First-principles data

1. zinc blende Al$_{0.75}$Sc$_{0.25}$N doped with 16.7% Gd on the cation sites, cell and ions relaxed to zero stress, single Al$_{28}$Sc$_{12}$Gd$_{8}$N$_{48}$ SQS cell: DFT (PBEsol) (remark: not checked against measurements) relative energy with respect to the wurtzite phase 109.0 meV per formula unit